## bare θ-TaN(0001), ending in Ta, ordered monolayer of the carboxylic acid C7H6O2 (R-COOH → RCOO* + ½ H2, R = phenyl)
r2SCAN+rVV10 on rev-vdW-DF2 geometries results
remark: not checked against measurements; the uncoated surface has a lower, rebuilt form; a small difference, which magnifies errors; at one density or more, a carboxylate has bent over, and binds through its carbon too; at one density or more, a packing with broken molecules is lower, so the layer may not last; at one density or more, a ring has leant over, and binds through its carbons
reaction energy per added molecule (on going from 3.84 to 4.48 per nm², negative if favourable): -2.8 eV

## bare W(110) substrate, ordered monolayer of the carboxylic acid C12H24O2 (R-COOH → RCOO* + ½ H2, R = undecyl)
rev-vdW-DF2 results
remark: not checked against measurements; a small difference, which magnifies errors; at one density or more, a carboxylate has bent over, and binds through its carbon too
reaction energy per added molecule (on going from 3.54 to 4.04 per nm², negative if favourable): -1.7 eV

## bare Ag(111) substrate, ordered monolayer of the phosphonic acid C11H25O4P (R-PO(OH)2 → RPO3H* + ½ H2, R = 11-hydroxyundecyl)
optB88-vdW on rev-vdW-DF2 geometries results
remark: not checked against measurements; a small difference, which magnifies errors
reaction energy per added molecule (on going from 3.47 to 3.97 per nm², negative if favourable): -3.0 eV
reaction energy per added molecule (on going from 3.97 to 4.63 per nm², negative if favourable): -2.4 eV

## bare tetragonal SrTiO3(001), TiO2-ended, ordered monolayer of the amine C4H11N (R-NH2 → RNH2*, R = butyl)
BEEF-vdW on rev-vdW-DF2 geometries results
remark: not checked against measurements; a small difference, which magnifies errors
reaction energy per added molecule (on going from 3.30 to 4.95 per nm², negative if favourable): -0.8 eV

## bare Cu(100) substrate, ordered monolayer of the sulfonic acid C12H26O3S (R-SO3H → RSO3* + ½ H2, R = dodecyl)
BEEF-vdW on rev-vdW-DF2 geometries results
remark: not checked against measurements; a small difference, which magnifies errors
reaction energy per added molecule (on going from 4.51 to 5.26 per nm², negative if favourable): 0.9 eV

## bare Ni(111), ordered monolayer of the phosphonic acid C10H6F17O3P (R-PO(OH)2 → RPO3H* + ½ H2, R = 1H,1H,2H,2H-perfluorodecyl)
r2SCAN+rVV10 on rev-vdW-DF2 geometries results
remark: not checked against measurements; a small difference, which magnifies errors
reaction energy per added molecule (on going from 2.40 to 2.75 per nm², negative if favourable): -0.9 eV
reaction energy per added molecule (on going from 2.75 to 3.21 per nm², negative if favourable): -4.7 eV

## 4H-SiC(0001), with one OH on each top Si atom, ordered monolayer of the aminosilane C16H21NSi (O-H* + R-SiMe2(NMe2) → O-SiMe2R* + HNMe2, R = biphenyl-4-yl)
r2SCAN+rVV10 on rev-vdW-DF2 geometries results
remark: not checked against measurements; on the hexagonally stacked one of this polytype's two terraces; a small difference, which magnifies errors; at one density or more, the reference surface relaxed to a lower form
reaction energy per added molecule (on going from 2.04 to 2.44 per nm², negative if favourable): 1.2 eV

## bare (001) surface of the monoclinic polymorph of ZrO$_2$, ordered monolayer of the sulfonic acid C18H38O3S (R-SO3H → RSO3* + H*, R = octadecyl, H* on a surface anion)
optB88-vdW on rev-vdW-DF2 geometries results
remark: not checked against measurements; the surface may rebuild to a lower form; a small difference, which magnifies errors; at one density or more, includes a rearrangement of the surface
reaction energy per added molecule (on going from 2.48 to 3.73 per nm², negative if favourable): -5.3 eV

## unfunctionalized NiAl(110), ordered monolayer of the phosphonic acid C2H7O3P (R-PO(OH)2 → RPO3H* + ½ H2, R = ethyl)
optB88-vdW on rev-vdW-DF2 geometries results
remark: not checked against measurements; a small difference, which magnifies errors
reaction energy per added molecule (on going from 3.46 to 4.33 per nm², negative if favourable): -2.9 eV

## bare Ir(111) substrate, ordered monolayer of the alcohol C4H10O (R-OH → RO* + ½ H2, R = butyl)
BEEF-vdW on rev-vdW-DF2 geometries results
remark: not checked against measurements; a thicker slab probably binds a little more strongly; a small difference, which magnifies errors
reaction energy per added molecule (on going from 3.93 to 4.49 per nm², negative if favourable): 0.1 eV
reaction energy per added molecule (on going from 4.49 to 5.24 per nm², negative if favourable): 0.0 eV

## unfunctionalized RuO$_2$(110), ordered monolayer of the carboxylic acid C13H26O2 (R-COOH → RCOO* + H*, R = dodecyl, H* on a surface anion)
BEEF-vdW on rev-vdW-DF2 geometries results
remark: not checked against measurements; r2SCAN+rVV10's magnetism here may be an artefact; a small difference, which magnifies errors; at one density or more, without spin, though the layer may be magnetic
reaction energy per added molecule (on going from 2.55 to 3.40 per nm², negative if favourable): -1.6 eV

## bare Re(0001) substrate, ordered monolayer of the thiol C6H6S (R-SH → RS* + ½ H2, R = phenyl)
rev-vdW-DF2 results
remark: not checked against measurements; a small difference, which magnifies errors; at one density or more, a ring has leant over, and binds through its carbons
reaction energy per added molecule (on going from 3.81 to 4.36 per nm², negative if favourable): -0.2 eV

## bare rutile TiO$_2$(110), ordered monolayer of the carboxylic acid C7H5F9O2 (R-COOH → RCOO* + H*, R = 1H,1H,2H,2H-perfluorohexyl, H* on a surface anion)
optB88-vdW on rev-vdW-DF2 geometries results
remark: not checked against measurements; sensitive to the slab's thickness; a small difference, which magnifies errors; at one density or more, protons moved, so the layer isn't quite the equation's product
reaction energy per added molecule (on going from 2.61 to 3.49 per nm², negative if favourable): -1.5 eV

## bare Al(111) substrate, ordered monolayer of the sulfonic acid C6H6O3S (R-SO3H → RSO3* + ½ H2, R = phenyl)
rev-vdW-DF2 results
remark: not checked against measurements; a thicker slab binds a little more weakly; a small difference, which magnifies errors
reaction energy per added molecule (on going from 3.63 to 4.15 per nm², negative if favourable): -2.3 eV
reaction energy per added molecule (on going from 4.15 to 4.84 per nm², negative if favourable): -2.2 eV

## bare rutile SnO$_2$(110), ordered monolayer of the carboxylic acid C7H5F9O2 (R-COOH → RCOO* + H*, R = 1H,1H,2H,2H-perfluorohexyl, H* on a surface anion)
rev-vdW-DF2 results
remark: not checked against measurements; sensitive to the slab's thickness; a small difference, which magnifies errors
reaction energy per added molecule (on going from 1.86 to 2.33 per nm², negative if favourable): -2.8 eV
reaction energy per added molecule (on going from 2.33 to 3.11 per nm², negative if favourable): -1.8 eV

## unfunctionalized RuAl(110), ordered monolayer of the carboxylic acid C7H6O2 (R-COOH → RCOO* + ½ H2, R = phenyl)
rev-vdW-DF2 results
remark: not checked against measurements; r2SCAN+rVV10's magnetism here may be an artefact; a small difference, which magnifies errors; at one density or more, a carboxylate has bent over, and binds through its carbon too; at one density or more, a ring has leant over, and binds through its carbons
reaction energy per added molecule (on going from 3.19 to 3.99 per nm², negative if favourable): -1.1 eV

## Si(111), with one OH on each top Si atom, ordered monolayer of the silanetriol C8H20O3Si (O-H* + R-Si(OH)3 → O-Si(OH)2R* + H2O, R = octyl)
r2SCAN+rVV10 on rev-vdW-DF2 geometries results
remark: not checked against measurements; the silanes aren't cross-linked; a small difference, which magnifies errors
reaction energy per added molecule (on going from 3.13 to 3.91 per nm², negative if favourable): -0.6 eV

## uncovered (10$\bar{1}$0) surface of hexagonal wurtzite-type ZnO, ordered monolayer of the thiol C6H5F9S (R-SH → RS* + H*, R = 1H,1H,2H,2H-perfluorohexyl, H* on a surface anion)
BEEF-vdW on rev-vdW-DF2 geometries results
remark: not checked against measurements; a small difference, which magnifies errors
reaction energy per added molecule (on going from 1.99 to 2.39 per nm², negative if favourable): -2.0 eV
reaction energy per added molecule (on going from 2.39 to 2.98 per nm², negative if favourable): -2.2 eV

## bare GaN(10-10), ordered monolayer of the carboxylic acid C11H5F17O2 (R-COOH → RCOO* + H*, R = 1H,1H,2H,2H-perfluorodecyl, H* on a surface anion)
rev-vdW-DF2 results
remark: not checked against measurements; a small difference, which magnifies errors
reaction energy per added molecule (on going from 2.03 to 2.43 per nm², negative if favourable): -4.2 eV
reaction energy per added molecule (on going from 2.43 to 3.04 per nm², negative if favourable): -4.6 eV

## bare Ta(110) substrate, ordered monolayer of the carboxylic acid C12H24O2 (R-COOH → RCOO* + ½ H2, R = undecyl)
r2SCAN+rVV10 on rev-vdW-DF2 geometries results
remark: not checked against measurements; a small difference, which magnifies errors; at one density or more, a carboxylate has bent over, and binds through its carbon too
reaction energy per added molecule (on going from 3.72 to 4.35 per nm², negative if favourable): -3.3 eV
reaction energy per added molecule (on going from 4.35 to 5.21 per nm², negative if favourable): -3.4 eV

## bare Au(111) substrate, ordered monolayer of the sulfonic acid C4H10O3S (R-SO3H → RSO3* + ½ H2, R = butyl)
rev-vdW-DF2 results
remark: not checked against measurements; without the herringbone reconstruction; a small difference, which magnifies errors
reaction energy per added molecule (on going from 3.43 to 3.92 per nm², negative if favourable): -0.9 eV
reaction energy per added molecule (on going from 3.92 to 4.58 per nm², negative if favourable): -0.5 eV

## bare Rh(111) substrate, ordered monolayer of the carboxylic acid C12H22O2 (R-COOH → RCOO* + ½ H2, R = undec-10-enyl)
rev-vdW-DF2 results
remark: not checked against measurements; a small difference, which magnifies errors
reaction energy per added molecule (on going from 4.02 to 4.60 per nm², negative if favourable): -1.9 eV
reaction energy per added molecule (on going from 4.60 to 5.36 per nm², negative if favourable): -1.2 eV

## (111)-oriented germanium passivated with one hydrogen atom on each topmost atom, ordered monolayer of the alkyne C8H6 (Ge-H* + R-C≡CH → Ge-CH=CHR*, R = phenyl)
rev-vdW-DF2 results
remark: not checked against measurements; a small difference, which magnifies errors
reaction energy per added molecule (on going from 3.61 to 4.81 per nm², negative if favourable): -2.1 eV

## bare Ti(0001), ordered monolayer of the phosphonic acid C18H39O3P (R-PO(OH)2 → RPO3H* + ½ H2, R = octadecyl)
BEEF-vdW on rev-vdW-DF2 geometries results
remark: not checked against measurements; r2SCAN+rVV10's magnetism here may be an artefact; a small difference, which magnifies errors; at one density or more, a packing that reacted further is lower, so the layer may not last; at one density or more, without spin, though the layer may be magnetic; at one density or more, a packing with broken molecules is lower, so the layer may not last
reaction energy per added molecule (on going from 3.37 to 3.85 per nm², negative if favourable): -1.6 eV

## Al$_2$O$_3$(1$\bar{1}$02) (α phase, clean surface), ordered monolayer of the thiol C12H26S (R-SH → RS* + H*, R = dodecyl, H* on a surface anion)
BEEF-vdW on rev-vdW-DF2 geometries results
remark: not checked against measurements; a small difference, which magnifies errors
reaction energy per added molecule (on going from 2.74 to 4.11 per nm², negative if favourable): -1.7 eV